Simulation summary

Hf5SSe8Te (space group Cm, no. 8), two-dimensional structure, 2 ML | vdW-DF2 | electron affinity (EA): 5.2 eV
Sb6S3Se2Te4 (space group Cm), sheet, 1 layer | vdW-DF3-opt1 (remark: doubtful) | electron affinity (EA): 4.6 eV